According to PBEsol, Ni substituting for Si at the Σ11 (113)[1-10] symmetric tilt grain boundary in fluorite NiSi2 (one antisite atom per 0.72 nm²) (remark: not checked against measurements) has a lowest segregation energy, referenced to a substitutional site in bulk NiSi2 (negative values favour segregation) of 0.18 eV.